Simulation summary

Ge8Si5C3 in Cm, #8, Ge_C^× (site 1 of 3), supercell size: 48 atoms, reference: pure elements | DFT-r2SCAN | formation energy E_f: -1.8 eV